Hg2Zn2TeS3 [C2] by G0W0 from r2SCAN (with r2SCAN's spin-orbit coupling added) => calculated minimum direct band gap (G0W0+SOC) 1.35 eV, calculated Eg,dir − Eg (G0W0+SOC) 0.00 eV
Sr₃As₄ [Fdd2] by G0W0 from r2SCAN (with r2SCAN's spin-orbit coupling added) => calculated minimum direct band gap (G0W0+SOC) 1.58 eV, calculated Eg,dir − Eg (G0W0+SOC) 0.27 eV
SrAl₂Se₄ [Cccm] by G0W0 from r2SCAN (with r2SCAN's spin-orbit coupling added) => calculated minimum direct band gap (G0W0+SOC) 4.70 eV, calculated Eg,dir − Eg (G0W0+SOC) 0.00 eV
Ba₄SnS₅ [I4] by G0W0 from r2SCAN (with r2SCAN's spin-orbit coupling added) => calculated minimum direct band gap (G0W0+SOC) 3.50 eV, calculated Eg,dir − Eg (G0W0+SOC) 0.38 eV